Computed values

Ru diffusion along the Σ11 (113)[1-10] symmetric tilt grain boundary in fcc Rh by DFT-PBEsol (remark: the same calculation in r2SCAN missed its lab check) => activation energy including any defect formation (along [1-10]) 2.83 eV